DFT results

an Y₃Ag₈(110) slab (space group No. 12) (d_slab = 7.6 Å) was studied in DFT-r2SCAN (remark: doubtful: the cells may differ in a second way, such as a distortion that only some of them made, so their differences needn't come from the stated change), where its E_vac − EF equals 3.76 eV.

a RuCo₃(11-20) slab (space group No. 187) (d_slab = 5.1 Å) was studied in DFT-r2SCAN (remark: doubtful), where its E_vac − EF equals 4.51 eV.

Within DFT-r2SCAN, the (11-20) surface of CdSn2As2 (space group R-3m) (4.0 Å film) is found to have an E_vac − EF of 4.48 eV.

Within DFT-r2SCAN, a Ru₃Rh₃Co(11-20) slab (space group No. 160) (d_slab = 5.3 Å) is found to have an E_vac − EF of 4.56 eV.

The (110) surface of HfZrAuAg (space group P4mm) (4.9 Å film) was studied in SCAN+rVV10, where its E_vac − EF equals 4.27 eV.

The (100) surface of SrMg2Ag4 (space group I4/mmm) (10.7 Å film) was studied in r2SCAN+SOC, where its E_vac − EF equals 3.90 eV.

a dimolybdenum carbide(10-10) slab (space group No. 162) (d_slab = 4.5 Å) was studied in r2SCAN+SOC, where its E_vac − EF equals 4.24 eV. In the lab, Mo2C (phase not stated) shows a work function of 4.74 eV.

a Nb₅Ir₄Pd(110) slab (space group No. 123) (d_slab = 4.0 Å) was studied in DFT (LDA), where its E_vac − EF equals 4.06 eV.

Within DFT-PBEsol, the (010) surface of CrPtNi3 (space group C2/m) (3.6 Å film) is found to have an E_vac − EF of 5.11 eV.

Within r2SCAN+SOC, a BaAg₃Sb₂(110) slab (space group No. 12) (d_slab = 13.2 Å) is found to have an E_vac − EF of 3.44 eV.

Within r2SCAN+SOC, a B2 ScAu(110) slab (d_slab = 4.7 Å) is found to have an E_vac − EF of 3.72 eV.

Within DFT-r2SCAN, a MoFeRhNi(100) slab (space group No. 119) (d_slab = 9.1 Å) (remark: doubtful) is found to have an E_vac − EF of 4.56 eV.

Within DFT-PBEsol, a Zr₂TaC₂N(11-20) slab (space group No. 156) (d_slab = 8.1 Å) is found to have an E_vac − EF of 3.23 eV.

Within DFT-PBEsol, a SrCa₅Zn₆(010) slab (space group No. 65) (d_slab = 7.8 Å) is found to have an E_vac − EF of 3.18 eV.

The (100) surface of La4RuIr (space group Cmmm) (14.1 Å film) was studied in WC, where its E_vac − EF equals 2.69 eV.

a CuGe₂P₃(010) slab (space group No. 9) (d_slab = 11.3 Å) was studied in DFT-r2SCAN, where its E_vac − EF equals 4.79 eV.

a V₃C(010) slab (space group No. 62) (d_slab = 13.1 Å) was studied in DFT-PBEsol, where its E_vac − EF equals 4.01 eV.

an anti-rutile dititanium nitride(101) slab (d_slab = 5.1 Å) was studied in N12, where its E_vac − EF equals 2.68 eV.

Within DFT-PBEsol, the (101) surface of HfCuGeSi (space group P4/nmm) (10.3 Å film) is found to have an E_vac − EF of 4.90 eV.

Within DFT-r2SCAN, a ZrTi₆Sb₆(10-11) slab (space group No. 191) (d_slab = 8.6 Å) is found to have an E_vac − EF of 4.10 eV.

a Nb₂Rh(100) slab (space group No. 140) (d_slab = 12.4 Å) was studied in r2SCAN+SOC, where its E_vac − EF equals 3.83 eV.

Within DFT-PBEsol, a Co₃Pt₅(110) slab (space group No. 123) (d_slab = 5.7 Å) is found to have an E_vac − EF of 5.38 eV.

The (001) surface of Hf8Al (space group I4/mmm) (6.4 Å film) was studied in MS-PBEl, where its E_vac − EF equals 3.71 eV.

a BaIn₄Sb₂(010) slab (space group No. 12) (d_slab = 10.2 Å) was studied in DFT-r2SCAN, where its E_vac − EF equals 3.75 eV.